Calculated properties

With GGA-PBEsol, we obtain for BaTiS4 (C2/c, monoclinic) (-1% biaxial strain in the (100) plane) an energy relative to the unstrained cell of 1.380 meV/atom and a mean in-plane stress, positive in tension of -0.774 GPa.

Calculations on CrRu3 (Pmm2, orthorhombic) with HSE03 yield a density of states within about 0.2 eV of the Fermi level of 0.780 states/eV per atom and a mean Fermi velocity of 4.926 10⁵ m/s.

Calculations on Sc2BiSb (P-6m2) with MACE-MPA-0 (machine-learned potential) yield a bulk modulus of 61 GPa.

With BEEF-vdW, we obtain for Rb2K2HgP2 (R-3m, rhombohedral) a formation energy of -0.34 eV/atom.